Calculated properties

With r2SCAN+rVV10//rev-vdW-DF2, we obtain for the reaction Ir(cyclo[C(CH2)CHCHCHCH])* → Ir* + cyclo[C(CH2)CHCHCHCH]* on Ir(211) precovered with 3.7 O per nm² (cell cross-section 1.09 nm^2) (remark: this method puts whole depositions too far uphill) a ΔE_rxn (species adsorbed separately) of 0.35 eV.
Calculations on the reaction RhCp(CO)* → Rh(CO)* + (Cp)* on Rh(100) with RPBE//rev-vdW-DF2 (remark: this method puts whole depositions too far uphill; a ligand is bound by another atom than usual; an adsorbate's ring lies on the surface, and has nearly left its metal) yield a ΔE_rxn (species adsorbed separately) of -0.51 eV.
With RPBE//r2SCAN+rVV10, we obtain for the etch step *RuI + *I → RuI2(g) (the Ru is an adatom, and takes I from the terrace) on Ru(0001) with 1.0 I per nm² on its terrace (1.01 nm² cell) (remark: not checked against measurements; its electronic state is in doubt; the initial surface has a lower form; the open-shell product is less sure) an energy of reaction with the products at infinite separation of 4.15 eV.